crystal & system & method & remark & result \\
\hline
bare (0001)-oriented ruthenium surface & surface Ru atom (bonded to 9 Ru, and to Si of the adsorbate; level with the adsorbate-free surface's top heavy atom) beside reacted SiH3 (split into SiH (on Ru) and 2 × H (on Ru)), θ = 0.99 nm⁻² & r2SCAN ΔSCF on r2SCAN+rVV10 geometries & its lab check passed, but had no case like this; other products may be lower & Ru 3d5/2 XPS peak position on a Fermi-referenced binding-energy scale calibrated with one measured line 279.59 eV; Ru 3d5/2 chemical shift referenced to the substrate's own Ru 3d5/2 line -0.41 eV; initial-state contribution to the substrate-referenced ruthenium 3d5/2 binding-energy shift -0.40 eV; Ru 3d5/2 core-level shift from the substrate line (final-state part only) -0.01 eV \\
pristine RuAl(110) & surface Ru atom (bonded to 6 Al and 4 Ru, and to 2 C of the adsorbate; 0.2 Å above the adsorbate-free surface's top heavy atom) beside intact adsorbed thiophene, θ = 1.00 nm⁻² & r2SCAN ΔSCF on r2SCAN+rVV10 geometries & its lab check passed, but had no case like this; its calibration, in a metal, may not carry over; at best metastable, as a reacted form is lower & Ru 3d5/2 XPS peak position on a Fermi-referenced binding-energy scale calibrated with one measured line 278.98 eV \\